First-principles data

gaseous TaF4(OtBu), name: (tert-butoxo)tetrafluorotantalum; binary-encounter-Bethe (BEB) theory on Hartree-Fock orbitals with an ωB97M-V threshold (remark: not checked against measurements; Hartree-Fock's electronic state may differ from DFT's); σ_max (total electron-impact ionization): 17.5 Å²; peak position of the electron-impact ionization cross section: 98 eV
gaseous Sc(NH2)3, name: triamidoscandium; binary-encounter-Bethe (BEB) theory on Hartree-Fock orbitals with an ωB97M-V threshold (remark: not checked against measurements; Hartree-Fock's electronic state may differ from DFT's); σ_max (total electron-impact ionization): 11.6 Å²; peak position of the electron-impact ionization cross section: 76 eV
gaseous MoOI2, name: diiodooxomolybdenum; binary-encounter-Bethe (BEB) theory on Hartree-Fock orbitals with an ωB97M-V threshold (remark: not checked against measurements; its ionization threshold is unsure; Hartree-Fock's electronic state may differ from DFT's); σ_max (total electron-impact ionization): 14.9 Å²; peak position of the electron-impact ionization cross section: 62 eV
gaseous Sn(NEtMe)2, name: bis(ethylmethylamido)tin; binary-encounter-Bethe (BEB) theory on Hartree-Fock orbitals with an ωB97M-V threshold (remark: not checked against measurements); σ_max (total electron-impact ionization): 25.0 Å²; peak position of the electron-impact ionization cross section: 72 eV
gaseous Ni(CO)2, name: dicarbonylnickel; binary-encounter-Bethe (BEB) theory on Hartree-Fock orbitals with an ωB97M-V threshold (remark: not checked against measurements; its ionization threshold is unsure; Hartree-Fock's electronic state may differ from DFT's); σ_max (total electron-impact ionization): 8.68 Å²; peak position of the electron-impact ionization cross section: 111 eV
gaseous WMe4, name: tetramethyltungsten; binary-encounter-Bethe (BEB) theory on Hartree-Fock orbitals with an ωB97M-V threshold (remark: not checked against measurements; Hartree-Fock's electronic state may differ from DFT's); σ_max (total electron-impact ionization): 18.3 Å²; peak position of the electron-impact ionization cross section: 70 eV
gaseous GaF3(py), name: trifluoro(pyridine)gallium; binary-encounter-Bethe (BEB) theory on Hartree-Fock orbitals with an ωB97M-V threshold (remark: not checked against measurements); σ_max (total electron-impact ionization): 15.4 Å²; peak position of the electron-impact ionization cross section: 98 eV
gaseous SiCl(OSiH3), name: chloro(siloxo)silicon; binary-encounter-Bethe (BEB) theory on Hartree-Fock orbitals with an ωB97M-V threshold (remark: not checked against measurements); σ_max (total electron-impact ionization): 11.2 Å²; peak position of the electron-impact ionization cross section: 70 eV
gaseous AsHBr, name: bromohydridoarsenic; binary-encounter-Bethe (BEB) theory on Hartree-Fock orbitals with an ωB97M-V threshold (remark: not checked against measurements); σ_max (total electron-impact ionization): 8.50 Å²; peak position of the electron-impact ionization cross section: 58 eV
gaseous GeCl3, name: trichlorogermyl radical; binary-encounter-Bethe (BEB) theory on Hartree-Fock orbitals with an ωB97M-V threshold; σ_max (total electron-impact ionization): 11.9 Å²
gaseous TaF5(OH2), name: aquapentafluorotantalum; binary-encounter-Bethe (BEB) theory on Hartree-Fock orbitals with an ωB97M-V threshold (remark: not checked against measurements; its ionization threshold is unsure; Hartree-Fock's electronic state may differ from DFT's); σ_max (total electron-impact ionization): 9.97 Å²; peak position of the electron-impact ionization cross section: 121 eV
gaseous ZnCpMe, name: (cyclopentadienyl)(methyl)zinc; binary-encounter-Bethe (BEB) theory on Hartree-Fock orbitals with an ωB97M-V threshold (remark: not checked against measurements); σ_max (total electron-impact ionization): 16.3 Å²; peak position of the electron-impact ionization cross section: 76 eV
gaseous SnEt2Cl, name: chlorodiethyltin; binary-encounter-Bethe (BEB) theory on Hartree-Fock orbitals with an ωB97M-V threshold (remark: not checked against measurements); σ_max (total electron-impact ionization): 18.3 Å²; peak position of the electron-impact ionization cross section: 68 eV
gaseous SiCpF2, name: (cyclopentadienyl)difluorosilicon; binary-encounter-Bethe (BEB) theory on Hartree-Fock orbitals with an ωB97M-V threshold (remark: not checked against measurements); σ_max (total electron-impact ionization): 14.5 Å²; peak position of the electron-impact ionization cross section: 82 eV
gaseous Sn(NCO)4, name: tetrakis(isocyanato)tin; binary-encounter-Bethe (BEB) theory on Hartree-Fock orbitals with an ωB97M-V threshold (remark: not checked against measurements); σ_max (total electron-impact ionization): 17.7 Å²; peak position of the electron-impact ionization cross section: 95 eV
gaseous Ti(OMe)2, name: dimethoxotitanium; binary-encounter-Bethe (BEB) theory on Hartree-Fock orbitals with an ωB97M-V threshold (remark: not checked against measurements; Hartree-Fock's electronic state may differ from DFT's); σ_max (total electron-impact ionization): 12.5 Å²; peak position of the electron-impact ionization cross section: 83 eV
gaseous Ir(Me-amd)2, name: bis(N,N'-dimethylacetamidinato)iridium; binary-encounter-Bethe (BEB) theory on Hartree-Fock orbitals with an ωB97M-V threshold (remark: not checked against measurements; Hartree-Fock's electronic state may differ from DFT's); σ_max (total electron-impact ionization): 36.1 Å²; peak position of the electron-impact ionization cross section: 75 eV
gaseous NbF4, name: niobium tetrafluoride; binary-encounter-Bethe (BEB) theory on Hartree-Fock orbitals with an ωB97M-V threshold (remark: not checked against measurements; Hartree-Fock's electronic state may differ from DFT's); σ_max (total electron-impact ionization): 7.20 Å²; peak position of the electron-impact ionization cross section: 120 eV
gaseous PFCl2, name: dichlorofluorophosphine; binary-encounter-Bethe (BEB) theory on Hartree-Fock orbitals with an ωB97M-V threshold (remark: not checked against measurements); σ_max (total electron-impact ionization): 9.47 Å²; peak position of the electron-impact ionization cross section: 78 eV
gaseous SbF2Cl, name: chlorodifluoroantimony; binary-encounter-Bethe (BEB) theory on Hartree-Fock orbitals with an ωB97M-V threshold (remark: not checked against measurements); σ_max (total electron-impact ionization): 8.05 Å²; peak position of the electron-impact ionization cross section: 86 eV
gaseous MoCpCl(CO), name: carbonylchloro(cyclopentadienyl)molybdenum; binary-encounter-Bethe (BEB) theory on Hartree-Fock orbitals with an ωB97M-V threshold (remark: not checked against measurements; Hartree-Fock's electronic state may differ from DFT's); σ_max (total electron-impact ionization): 20.6 Å²; peak position of the electron-impact ionization cross section: 76 eV
gaseous HfCl2(OiPr), name: dichloro(isopropoxo)hafnium; binary-encounter-Bethe (BEB) theory on Hartree-Fock orbitals with an ωB97M-V threshold (remark: not checked against measurements; Hartree-Fock's electronic state may differ from DFT's); σ_max (total electron-impact ionization): 19.1 Å²; peak position of the electron-impact ionization cross section: 75 eV
gaseous TaO(OMe), name: methoxooxotantalum; binary-encounter-Bethe (BEB) theory on Hartree-Fock orbitals with an ωB97M-V threshold (remark: not checked against measurements; Hartree-Fock's electronic state may differ from DFT's; spin-contaminated); σ_max (total electron-impact ionization): 10.4 Å²; peak position of the electron-impact ionization cross section: 78 eV
gaseous GeMe3(OPh), name: trimethyl(phenoxy)germane; binary-encounter-Bethe (BEB) theory on Hartree-Fock orbitals with an ωB97M-V threshold (remark: not checked against measurements); σ_max (total electron-impact ionization): 25.4 Å²; peak position of the electron-impact ionization cross section: 75 eV
gaseous As(tBu)Cl2, name: (tert-butyl)dichloroarsine; binary-encounter-Bethe (BEB) theory on Hartree-Fock orbitals with an ωB97M-V threshold (remark: not checked against measurements); σ_max (total electron-impact ionization): 19.8 Å²; peak position of the electron-impact ionization cross section: 72 eV
gaseous PbBr, name: lead monobromide; binary-encounter-Bethe (BEB) theory on Hartree-Fock orbitals with an ωB97M-V threshold (remark: not checked against measurements; too low, as an outer core shell is left out); σ_max (total electron-impact ionization): 9.07 Å²; peak position of the electron-impact ionization cross section: 50 eV
gaseous TeBr(NH2), name: amidobromotellurium; binary-encounter-Bethe (BEB) theory on Hartree-Fock orbitals with an ωB97M-V threshold (remark: not checked against measurements); σ_max (total electron-impact ionization): 11.5 Å²; peak position of the electron-impact ionization cross section: 61 eV
gaseous MoO2Cl2(AsH3), name: (arsine)dichlorodioxomolybdenum; binary-encounter-Bethe (BEB) theory on Hartree-Fock orbitals with an ωB97M-V threshold (remark: not checked against measurements; Hartree-Fock's electronic state may differ from DFT's); σ_max (total electron-impact ionization): 16.1 Å²; peak position of the electron-impact ionization cross section: 78 eV
gaseous IrO2, name: iridium dioxide; binary-encounter-Bethe (BEB) theory on Hartree-Fock orbitals with an ωB97M-V threshold (remark: not checked against measurements; its ionization threshold is unsure; Hartree-Fock's electronic state may differ from DFT's); σ_max (total electron-impact ionization): 7.00 Å²; peak position of the electron-impact ionization cross section: 94 eV
gaseous WOF4(AsH3), name: (arsine)tetrafluorooxotungsten; binary-encounter-Bethe (BEB) theory on Hartree-Fock orbitals with an ωB97M-V threshold (remark: not checked against measurements; Hartree-Fock's electronic state may differ from DFT's); σ_max (total electron-impact ionization): 12.2 Å²; peak position of the electron-impact ionization cross section: 101 eV
gaseous Rh(Me-amd)(C2H4)2, name: (N,N'-dimethylacetamidinato)bis(ethylene)rhodium; binary-encounter-Bethe (BEB) theory on Hartree-Fock orbitals with an ωB97M-V threshold (remark: not checked against measurements; Hartree-Fock's electronic state may differ from DFT's); σ_max (total electron-impact ionization): 30.6 Å²; peak position of the electron-impact ionization cross section: 77 eV
gaseous Zn(NEtMe)2, name: bis(ethylmethylamido)zinc; binary-encounter-Bethe (BEB) theory on Hartree-Fock orbitals with an ωB97M-V threshold (remark: not checked against measurements); σ_max (total electron-impact ionization): 23.8 Å²; peak position of the electron-impact ionization cross section: 78 eV